diamond cubic Si in Fd-3m, Zn on Si's site next to interstitial C, charge -1, spin 1/2, about C2v symmetry, nucleus: Si with 1 C at 1.80 Å and 3 Si at 2.33 to 2.46 Å, 1.8 Å from the atom with the most spin, mean of 2 alike by HSE06 (remark: a lower, rearranged state exists) → net unpaired spin inside the atomic Voronoi polyhedron 0.010 electrons, integrated s spin density inside the atomic PAW sphere -0.004 electrons, site-projected net spin of p character (PAW sphere) -0.013 electrons, d-projected spin magnetization within the atom's PAW sphere 0.013 electrons